With RPBE on rescaled PBEsol geometries, we obtain for decohesion at a (0001) layer of interstitial helium atoms in hexagonal Co (space group #194) (4.78 He per nm² or 1 per 4 primitive cells of the plane, neutral cell, cut between atomic planes 1.98 Å apart) (remark: not checked against measurements) a W_sep(with He) − W_sep(pure) per He atom for rigid cleavage of -2.02 eV, a peak tensile stress in unrelaxed cleavage, approximated by the stress at PBEsol's peak-stress opening of 17.7 GPa and a relative shift of the maximum traction from the pure-crystal value, estimated at the opening of maximum traction in PBEsol of -38.8 %.